DFT results

B₂NP [R3m] by PBEsol => mean atomic volume 8.7 Å3/atom
SnGe₂ [P3m1], indium at the germanium position (In_Ge) (next to 4 Ge), 1 out of 16 by PBEsol => density of electronic states g(E) within roughly 0.4 eV on either side of the Fermi level 0.146 states/eV per atom
Fe₃MnPtNi [P4mm] by PBEsol (remark: doubtful) => density of electronic states g(E) within roughly 0.2 eV on either side of the Fermi level 0.865 states/eV per atom, spin polarization near the Fermi level -3.63 %, largest atomic spin magnetic moment 2.624 μ_B
zinc silicon nitride [P3m1], (11-20) slab, 10.7 Å thick film by r²SCAN+D3(BJ) => ionization potential 5.09 eV
In2GaAl2Sb5 [Cm] by PBE => lattice parameter a 7.825 Å, lattice constant b 4.518 Å, c 18.64 Å
BaAgBi [P6₃/mmc] by r2SCAN => formation energy from the elements -0.79 eV per atom
Si₅C [P3m1], nitrogen at the carbon position (N_C), 1 out of 4 by PBE => c 8.900 Å, doped-site bond distance d_avg, averaged over the 4 nearest neighbours 2.176 Å, ΔV_atom/V_atom 1.958 %
CuGaSSe [Cc] by PBEsol => wavenumber of the lowest-lying optical phonon at the Brillouin zone centre (negative if imaginary) 71.71 1/cm
ordered WSe₁.₇₅Te₀.₂₅ [P3m1], neutral tungsten monovacancy (V_W) (site 3 of 4), 36 atoms per supercell by PBE+D3(BJ) => mean outward relaxation of the nearest neighbours around the defect -0.005 Å, maximum displacement of a host atom from its unrelaxed position 0.037 Å
ordered GaAs₀.₆Sb₀.₄ [Cm], neutral arsenic monovacancy (V_As) (site 2 of 3), vs. pure elements, 30 atoms/cell by PBEsol (remark: doubtful) => E_f 2.81 eV
InAl₂P₃ [P3m1], zinc at the aluminum position (Zn_Al) (site 1 of 2), 1 out of 8 by r2SCAN => lattice parameter a 3.950 Å, c 9.784 Å, doped-site bond distance d_avg, averaged over the 4 nearest neighbours 2.383 Å, ΔV_atom/V_atom -0.399 %
ordered Nb₀.₅Ta₀.₅Mo [Fm-3m], (110) slab, 4.5 Å thick film by LDA (remark: doubtful: it includes the strain energy of another functional's geometry) => γ_surf 3.03 J/m²